crystal	space group	system	method	remark	result
monoclinic HfO2	P21/c	C on O's site next to interstitial F, charge 0, spin 1/2, on the O site with 3 Hf at a mean 2.08 Å, about C1 symmetry, nucleus: O with 4 Hf at 2.10 to 2.26 Å, 2.72 Å from the atom with the most spin	HSE06 hybrid DFT	a lower, rearranged state exists	isotropic ¹⁷O hyperfine coupling a -16.6 MHz; axial ¹⁷O hyperfine coupling b (A∥ = a + 2b) -3.45 MHz; quadrupole coupling eQVzz/h of ¹⁷O -1.12 MHz; field-gradient asymmetry η 0.27; net spin on the atom (in its Voronoi cell) 0.026 electrons; net s spin on the atom (in its PAW sphere) 0.002 electrons
α-quartz SiO2	P3_221, No. 154	iridium-on-silicon substitution, charge 0, spin 3/2, about C1 symmetry, nucleus: O with 2 Si at 1.61 Å, 3.57 Å from the atom with the most spin	PBEsol on HSE06 geometries	-	isotropic ¹⁷O hyperfine coupling a -2.45 MHz; axial ¹⁷O hyperfine coupling b (A∥ = a + 2b) -0.49 MHz; quadrupole coupling eQVzz/h of ¹⁷O -5.36 MHz; net spin on the atom (in its Voronoi cell) 0.008 electrons